Calculated properties

| compound | method | remark | result |
|---|---|---|---|
| Fm-3m HfO2(110) on Ia-3 Lu2O3(110) | r2SCAN+rVV10 with HSE06 band edges | - | valence offset (film less substrate) 0.48 eV; conduction offset (film less substrate) 0.20 eV |
| a-PYO₄/InGaAs₂ | r2SCAN | a learned potential made the glass; this method failed its lab check | insulator density 3.632 g/cm³; insulator's optical permittivity 2.812 |
| Cd on CdSe(000-1) | r2SCAN with HSE06 band edges | this method failed a lab check: a barrier's change between two contacts on one III–V crystal; this method failed a lab check: a barrier's change between two nitrides or other such compounds on Si or Ge | electron barrier 0.31 eV; hole barrier 1.10 eV |
| a-Y₀.₇Lu₀.₃O₁.₅/GaN | r2SCAN with hybrid band edges | a learned potential made the glass; this method failed a lab check: barrier for electrons | electron barrier 1.356 eV |
| NbB₂ deposited on AlN(0001) | r2SCAN | - | interface energy 1.85 J/m² |
| hexagonal TaB₂(10-11)/cubic GeTe(100) interface | r2SCAN+rVV10 | - | shortest distance across 2.21 Å; interface dipole 0.10 eV |
| F-43m ZnSe(110) on P-4m2 Si3Ge(112) [diamond structure (110)] | r2SCAN+rVV10 with HSE06 band edges | not checked against measurements | valence offset (film less substrate) -1.24 eV; conduction offset (film less substrate) 0.27 eV |
| 2D heterostructure MoS₂/W₀.₇₅Mo₀.₂₅S₂ | r2SCAN+rVV10 with HSE06 band edges | - | electron barrier from the lower sheet into the upper -0.258 eV |